[r2SCAN+rVV10] free-standing Hf0.5Zr0.5O2 slab (parent phase: tetragonal P42/nmc, orientation: (100), cation layers: 8), indices defined for lattice constants 3.6, 3.6, 5.2 Å, hafnium and zirconium occupying alternate planes, double-sided adsorption with 3 HF per side in a 37 Å² cell (remark: not checked against measurements; it may have no barrier to the lower form; only metastable): surface energy (mean of both faces, relative to the crystal and free HF at 0 K) = -0.81 J/m2, energy relative to the bulk monoclinic (P21/c) phase and free HF at 0 K = -138.5 meV per cation, energy above the lowest structure found for this film = 45 meV per cation